rhombohedral AsAlO3 [R3m, #160], at 3 GPa
functional: GGA-PBE
directionally averaged hole effective mass (harmonic mean): 1.421 m₀